Computed values

bare Ru(0001) versus amorphous SiO2 with 4.1 F per nm², initial uptake of tricarbonyl(trimethylenemethane)ruthenium with no inhibitor, 10 Pa precursor partial pressure
functional: transition-state theory on rev-vdW-DF2//r2SCAN+rVV10 (no better than guessing on published processes)
remark: this method missed its lab check on sticking probabilities; first steps on ideal surfaces, not a film's selectivity; one patch of a glass that a learned potential made; the slab has a lower form; this approach missed its lab check on selectivity; uptake on Ru(0001) may be too high; uptake on fluorinated SiO2 may be too low
log10 of the uptake rate on Ru(0001) over that on fluorinated SiO2 (150 °C): 22.4
log10 of the uptake rate on Ru(0001) over that on fluorinated SiO2 (250 °C): 18.8
log10 of the uptake rate on Ru(0001) over that on fluorinated SiO2 (350 °C): 16.3